Computed values

r2SCAN + SOC + Boltzmann transport with a constant mean free path predicts that SrPtGe3 in I4mm, tetragonal (r2SCAN lattice parameters and atomic positions) (remark: not checked against measurements) has a transverse orbital magnetoresistance Δρ/ρ (averaged over three axes, with field times mean free path at 100 T nm) of 1.5 %, a transverse orbital magnetoresistance Δρ/ρ (averaged over three axes, with field times mean free path at 1000 T nm) of 38 %, a longitudinal orbital magnetoresistance Δρ/ρ (averaged over three axes, with field times mean free path at 100 T nm) of 0.69 % and a longitudinal orbital magnetoresistance Δρ/ρ (averaged over three axes, with field times mean free path at 1000 T nm) of 13 %.

HSE06 + Boltzmann transport with a constant mean free path predicts that Na2AuSn3 in P6_3/mmc, hexagonal (r2SCAN lattice parameters and atomic positions) (remark: not checked against measurements) has a transverse orbital magnetoresistance Δρ/ρ (averaged over three axes, with field times mean free path at 100 T nm) of 7.6 %, a transverse orbital magnetoresistance Δρ/ρ (averaged over three axes, with field times mean free path at 1000 T nm) of 160 %, a longitudinal orbital magnetoresistance Δρ/ρ (averaged over three axes, with field times mean free path at 100 T nm) of 3.9 % and a longitudinal orbital magnetoresistance Δρ/ρ (averaged over three axes, with field times mean free path at 1000 T nm) of 45 %.

LAK + Boltzmann transport with a constant mean free path predicts that Y3Rh3Ga8 in Immm, orthorhombic (r2SCAN-relaxed structure, a < b < c) (remark: not checked against measurements) has a transverse orbital magnetoresistance Δρ/ρ (averaged over three axes, with field times mean free path at 100 T nm) of 4.2 %, a transverse orbital magnetoresistance Δρ/ρ (averaged over three axes, with field times mean free path at 1000 T nm) of 90 %, a longitudinal orbital magnetoresistance Δρ/ρ (averaged over three axes, with field times mean free path at 100 T nm) of 2.1 % and a longitudinal orbital magnetoresistance Δρ/ρ (averaged over three axes, with field times mean free path at 1000 T nm) of 28 %.

LAK + Boltzmann transport with a constant mean free path gives V3GeN in Cmcm, orthorhombic (r2SCAN-optimized geometry with lattice parameters a < c < b) (remark: not checked against measurements; a lower, magnetic state may exist) a transverse orbital magnetoresistance Δρ/ρ (averaged over three axes, with field times mean free path at 100 T nm) of 2.0 %, a transverse orbital magnetoresistance Δρ/ρ (averaged over three axes, with field times mean free path at 1000 T nm) of 39 %, a longitudinal orbital magnetoresistance Δρ/ρ (averaged over three axes, with field times mean free path at 100 T nm) of 0.84 % and a longitudinal orbital magnetoresistance Δρ/ρ (averaged over three axes, with field times mean free path at 1000 T nm) of 16 %.

LAK + Boltzmann transport with a constant mean free path gives famatinite-type Cu3AsSe4 (r2SCAN lattice parameters and atomic positions) (remark: not checked against measurements) a transverse orbital magnetoresistance Δρ/ρ (averaged over three axes, with field times mean free path at 100 T nm) of 2.5 %, a transverse orbital magnetoresistance Δρ/ρ (averaged over three axes, with field times mean free path at 1000 T nm) of 88 %, a longitudinal orbital magnetoresistance Δρ/ρ (averaged over three axes, with field times mean free path at 100 T nm) of 1.9 % and a longitudinal orbital magnetoresistance Δρ/ρ (averaged over three axes, with field times mean free path at 1000 T nm) of 27 %.

PBEsol + Boltzmann transport with a constant mean free path gives ZrPtAl in P-62m, hexagonal (r2SCAN lattice parameters and atomic positions) (remark: not checked against measurements) a transverse orbital magnetoresistance Δρ/ρ (averaged over three axes, with field times mean free path at 100 T nm) of 1.1 %, a transverse orbital magnetoresistance Δρ/ρ (averaged over three axes, with field times mean free path at 1000 T nm) of 35 %, a longitudinal orbital magnetoresistance Δρ/ρ (averaged over three axes, with field times mean free path at 100 T nm) of 0.48 % and a longitudinal orbital magnetoresistance Δρ/ρ (averaged over three axes, with field times mean free path at 1000 T nm) of 13 %.

r2SCAN + SOC + Boltzmann transport with a constant mean free path predicts that B33 HfNi (r2SCAN-optimized geometry with lattice parameters a < c < b) (remark: not checked against measurements) has a transverse orbital magnetoresistance Δρ/ρ (averaged over three axes, with field times mean free path at 100 T nm) of 0.95 %, a transverse orbital magnetoresistance Δρ/ρ (averaged over three axes, with field times mean free path at 1000 T nm) of 33 %, a longitudinal orbital magnetoresistance Δρ/ρ (averaged over three axes, with field times mean free path at 100 T nm) of 0.52 % and a longitudinal orbital magnetoresistance Δρ/ρ (averaged over three axes, with field times mean free path at 1000 T nm) of 17 %.

PBEsol + Boltzmann transport with a constant mean free path gives yttrium nickel borocarbide in I4/mmm, tetragonal (r2SCAN lattice parameters and atomic positions) (remark: not checked against measurements) a transverse orbital magnetoresistance Δρ/ρ (averaged over three axes, with field times mean free path at 100 T nm) of 1.4 %, a transverse orbital magnetoresistance Δρ/ρ (averaged over three axes, with field times mean free path at 1000 T nm) of 31 %, a longitudinal orbital magnetoresistance Δρ/ρ (averaged over three axes, with field times mean free path at 100 T nm) of 0.56 % and a longitudinal orbital magnetoresistance Δρ/ρ (averaged over three axes, with field times mean free path at 1000 T nm) of 14 %.

HSE06 + Boltzmann transport with a constant mean free path gives Zr5Sb3S in P6_3/mcm, hexagonal (r2SCAN lattice parameters and atomic positions) (remark: not checked against measurements) a transverse orbital magnetoresistance Δρ/ρ (averaged over three axes, with field times mean free path at 100 T nm) of 4.6 %, a transverse orbital magnetoresistance Δρ/ρ (averaged over three axes, with field times mean free path at 1000 T nm) of 92 %, a longitudinal orbital magnetoresistance Δρ/ρ (averaged over three axes, with field times mean free path at 100 T nm) of 2.2 % and a longitudinal orbital magnetoresistance Δρ/ρ (averaged over three axes, with field times mean free path at 1000 T nm) of 26 %.

HSE06 + Boltzmann transport with a constant mean free path predicts that CaPdIn4 in Cmcm (r2SCAN structure, axes a < c < b) (remark: not checked against measurements) has a transverse orbital magnetoresistance Δρ/ρ (averaged over three axes, with field times mean free path at 100 T nm) of 3.3 %, a transverse orbital magnetoresistance Δρ/ρ (averaged over three axes, with field times mean free path at 1000 T nm) of 69 %, a longitudinal orbital magnetoresistance Δρ/ρ (averaged over three axes, with field times mean free path at 100 T nm) of 1.3 % and a longitudinal orbital magnetoresistance Δρ/ρ (averaged over three axes, with field times mean free path at 1000 T nm) of 19 %.

HSE06 + Boltzmann transport with a constant mean free path predicts that Ca3Ga5 in Cmcm, orthorhombic (r2SCAN-relaxed structure, a < b < c) (remark: not checked against measurements) has a transverse orbital magnetoresistance Δρ/ρ (averaged over three axes, with field times mean free path at 100 T nm) of 1.8 %, a transverse orbital magnetoresistance Δρ/ρ (averaged over three axes, with field times mean free path at 1000 T nm) of 59 %, a longitudinal orbital magnetoresistance Δρ/ρ (averaged over three axes, with field times mean free path at 100 T nm) of 0.67 % and a longitudinal orbital magnetoresistance Δρ/ρ (averaged over three axes, with field times mean free path at 1000 T nm) of 12 %.

PBEsol + Boltzmann transport with a constant mean free path gives 1T-platinum ditelluride (r2SCAN lattice parameters and atomic positions) (remark: not checked against measurements; without dispersion, so weakly bound layers or chains may lie too far apart) a transverse orbital magnetoresistance Δρ/ρ (averaged over three axes, with field times mean free path at 100 T nm) of 2.0 %, a transverse orbital magnetoresistance Δρ/ρ (averaged over three axes, with field times mean free path at 1000 T nm) of 61 %, a longitudinal orbital magnetoresistance Δρ/ρ (averaged over three axes, with field times mean free path at 100 T nm) of 1.5 % and a longitudinal orbital magnetoresistance Δρ/ρ (averaged over three axes, with field times mean free path at 1000 T nm) of 47 %.

PBEsol + Boltzmann transport with a constant mean free path gives B11 TiAu (r2SCAN lattice parameters and atomic positions) (remark: not checked against measurements) a transverse orbital magnetoresistance Δρ/ρ (averaged over three axes, with field times mean free path at 100 T nm) of 0.27 %, a transverse orbital magnetoresistance Δρ/ρ (averaged over three axes, with field times mean free path at 1000 T nm) of 16 %, a longitudinal orbital magnetoresistance Δρ/ρ (averaged over three axes, with field times mean free path at 100 T nm) of 0.12 % and a longitudinal orbital magnetoresistance Δρ/ρ (averaged over three axes, with field times mean free path at 1000 T nm) of 5.4 %.

r2SCAN + SOC + Boltzmann transport with a constant mean free path predicts that Zr4NiP in P4/mcc (r2SCAN structure) (remark: not checked against measurements) has a transverse orbital magnetoresistance Δρ/ρ (averaged over three axes, with field times mean free path at 100 T nm) of 5.2 %, a transverse orbital magnetoresistance Δρ/ρ (averaged over three axes, with field times mean free path at 1000 T nm) of 110 %, a longitudinal orbital magnetoresistance Δρ/ρ (averaged over three axes, with field times mean free path at 100 T nm) of 1.9 % and a longitudinal orbital magnetoresistance Δρ/ρ (averaged over three axes, with field times mean free path at 1000 T nm) of 26 %.

r2SCAN + SOC + Boltzmann transport with a constant mean free path predicts that Hf6PtAl2 in P-62m, hexagonal (r2SCAN lattice parameters and atomic positions) (remark: not checked against measurements) has a transverse orbital magnetoresistance Δρ/ρ (averaged over three axes, with field times mean free path at 100 T nm) of 0.98 %, a transverse orbital magnetoresistance Δρ/ρ (averaged over three axes, with field times mean free path at 1000 T nm) of 31 %, a longitudinal orbital magnetoresistance Δρ/ρ (averaged over three axes, with field times mean free path at 100 T nm) of 0.58 % and a longitudinal orbital magnetoresistance Δρ/ρ (averaged over three axes, with field times mean free path at 1000 T nm) of 17 %.

LAK + Boltzmann transport with a constant mean free path predicts that Heusler Ni2CuSn (r2SCAN lattice parameters and atomic positions) (remark: not checked against measurements; the lattice has imaginary phonons at 295 K in one or more functionals) has a transverse orbital magnetoresistance Δρ/ρ (averaged over three axes, with field times mean free path at 100 T nm) of 0.60 %, a transverse orbital magnetoresistance Δρ/ρ (averaged over three axes, with field times mean free path at 1000 T nm) of 16 %, a longitudinal orbital magnetoresistance Δρ/ρ (averaged over three axes, with field times mean free path at 100 T nm) of 0.13 % and a longitudinal orbital magnetoresistance Δρ/ρ (averaged over three axes, with field times mean free path at 1000 T nm) of 4.4 %.

HSE06 + Boltzmann transport with a constant mean free path gives ZrNiP2 in P4/nmm (r2SCAN structure) (remark: not checked against measurements) a transverse orbital magnetoresistance Δρ/ρ (averaged over three axes, with field times mean free path at 100 T nm) of 2.5 %, a transverse orbital magnetoresistance Δρ/ρ (averaged over three axes, with field times mean free path at 1000 T nm) of 73 %, a longitudinal orbital magnetoresistance Δρ/ρ (averaged over three axes, with field times mean free path at 100 T nm) of 1.7 % and a longitudinal orbital magnetoresistance Δρ/ρ (averaged over three axes, with field times mean free path at 1000 T nm) of 23 %.

PBEsol + Boltzmann transport with a constant mean free path gives LiRh3 in Imm2, orthorhombic (r2SCAN-optimized geometry with lattice parameters a < c < b) (remark: not checked against measurements) a transverse orbital magnetoresistance Δρ/ρ (averaged over three axes, with field times mean free path at 100 T nm) of 1.0 %, a transverse orbital magnetoresistance Δρ/ρ (averaged over three axes, with field times mean free path at 1000 T nm) of 31 %, a longitudinal orbital magnetoresistance Δρ/ρ (averaged over three axes, with field times mean free path at 100 T nm) of 0.24 % and a longitudinal orbital magnetoresistance Δρ/ρ (averaged over three axes, with field times mean free path at 1000 T nm) of 6.4 %.

HSE06 + Boltzmann transport with a constant mean free path gives Mg2Cu in Fddd, orthorhombic (r2SCAN-relaxed structure, a < b < c) (remark: not checked against measurements) a transverse orbital magnetoresistance Δρ/ρ (averaged over three axes, with field times mean free path at 100 T nm) of 4.3 %, a transverse orbital magnetoresistance Δρ/ρ (averaged over three axes, with field times mean free path at 1000 T nm) of 87 %, a longitudinal orbital magnetoresistance Δρ/ρ (averaged over three axes, with field times mean free path at 100 T nm) of 2.1 % and a longitudinal orbital magnetoresistance Δρ/ρ (averaged over three axes, with field times mean free path at 1000 T nm) of 32 %.

r2SCAN + Boltzmann transport with a constant mean free path gives michenerite (BiPdTe) (r2SCAN lattice parameters and atomic positions) (remark: not checked against measurements; without dispersion, so weakly bound layers or chains may lie too far apart) a transverse orbital magnetoresistance Δρ/ρ (averaged over three axes, with field times mean free path at 100 T nm) of 1.8 %, a transverse orbital magnetoresistance Δρ/ρ (averaged over three axes, with field times mean free path at 1000 T nm) of 62 %, a longitudinal orbital magnetoresistance Δρ/ρ (averaged over three axes, with field times mean free path at 100 T nm) of 1.0 % and a longitudinal orbital magnetoresistance Δρ/ρ (averaged over three axes, with field times mean free path at 1000 T nm) of 32 %.

r2SCAN + Boltzmann transport with a constant mean free path gives molybdenum antimonide in Im-3m, cubic (r2SCAN lattice parameters and atomic positions) (remark: not checked against measurements) a transverse orbital magnetoresistance Δρ/ρ (averaged over three axes, with field times mean free path at 100 T nm) of 3.0 %, a transverse orbital magnetoresistance Δρ/ρ (averaged over three axes, with field times mean free path at 1000 T nm) of 62 %, a longitudinal orbital magnetoresistance Δρ/ρ (averaged over three axes, with field times mean free path at 100 T nm) of 1.8 % and a longitudinal orbital magnetoresistance Δρ/ρ (averaged over three axes, with field times mean free path at 1000 T nm) of 26 %.

HSE06 + Boltzmann transport with a constant mean free path gives HfOs in Pm-3m (r2SCAN structure) (remark: not checked against measurements) a transverse orbital magnetoresistance Δρ/ρ (averaged over three axes, with field times mean free path at 100 T nm) of 1.5 %, a transverse orbital magnetoresistance Δρ/ρ (averaged over three axes, with field times mean free path at 1000 T nm) of 71 %, a longitudinal orbital magnetoresistance Δρ/ρ (averaged over three axes, with field times mean free path at 100 T nm) of 0.18 % and a longitudinal orbital magnetoresistance Δρ/ρ (averaged over three axes, with field times mean free path at 1000 T nm) of 2.0 %.

r2SCAN + Boltzmann transport with a constant mean free path predicts that CaAuIn2 in Cmcm (r2SCAN structure, axes a < c < b) (remark: not checked against measurements) has a transverse orbital magnetoresistance Δρ/ρ (averaged over three axes, with field times mean free path at 100 T nm) of 1.8 %, a transverse orbital magnetoresistance Δρ/ρ (averaged over three axes, with field times mean free path at 1000 T nm) of 36 %, a longitudinal orbital magnetoresistance Δρ/ρ (averaged over three axes, with field times mean free path at 100 T nm) of 0.69 % and a longitudinal orbital magnetoresistance Δρ/ρ (averaged over three axes, with field times mean free path at 1000 T nm) of 14 %.

LAK + Boltzmann transport with a constant mean free path gives Zr3NiO in Cmcm, orthorhombic (r2SCAN-optimized geometry with lattice parameters a < c < b) (remark: not checked against measurements) a transverse orbital magnetoresistance Δρ/ρ (averaged over three axes, with field times mean free path at 100 T nm) of 1.2 %, a transverse orbital magnetoresistance Δρ/ρ (averaged over three axes, with field times mean free path at 1000 T nm) of 30 %, a longitudinal orbital magnetoresistance Δρ/ρ (averaged over three axes, with field times mean free path at 100 T nm) of 0.53 % and a longitudinal orbital magnetoresistance Δρ/ρ (averaged over three axes, with field times mean free path at 1000 T nm) of 7.1 %.